Computed values

amorphous Ga-Zn-O with Ga:Zn = 1:2, Zn atom (bonded to 4 O; to 5 O without the defect; 2.04 Å from the defect) at an O vacancy with one H 3.9 Å away (charge -1; as H on metal; the missing O was bonded to 1 Ga and 3 Zn; the metals nearest to the vacant site are Zn at 1.5 Å, Zn at 1.6 Å, Zn at 1.8 Å, Zn at 2.0 Å and Zn at 3.3 Å) by LAK on r²SCAN geometries (remark: such values missed their lab check; a learned potential made the glass; metals trap two of the electrons, and in HSE06 such forms are almost never as stable as charge +1) → electric quadrupole interaction constant C_Q(⁶⁷Zn) 16.3 MHz
amorphous Ga-Zn-O with Ga:Zn = 1:5, Zn atom (bonded to 5 O at 1.94 to 2.32 Å), pristine, quenched model 3 by HSE06 on r²SCAN geometries (remark: such values missed their lab check; a learned potential made the glass) → electric quadrupole interaction constant C_Q(⁶⁷Zn) -20.9 MHz